DFT results

At the r2SCAN+rVV10 level, INbO2 (Pnma) shows a field gradient Vzz (Nb) of -14.1 ×10²¹ V/m², a field gradient's asymmetry (Nb) of 0.93, a quadrupole coupling size (Nb) of 109 MHz, a highest NQR line (Nb) of 16.8 MHz, a field gradient Vzz (I) of -37.9 ×10²¹ V/m² and a field gradient's asymmetry (I) of 0.08.
At the r2SCAN+rVV10 level, BaBi2Rh2 (Fddd) shows an electrons per atom (filled shells, Bi 6p) of 3.5 and a band centre from the Fermi level (filled shells, Bi 6p) of -3.25 eV.
According to r2SCAN, Ba4HgIn (P4/mmm) has a field gradient Vzz (In) of -6.42 ×10²¹ V/m², a field gradient's asymmetry (In) of 0.00, a quadrupole coupling size (In) of 120 MHz and a highest NQR line (In) of 20.0 MHz.
At the r2SCAN level, GeIrMn3 (P2_13) shows a states at Fermi level with spin-orbit coupling of 0.45 per eV per atom.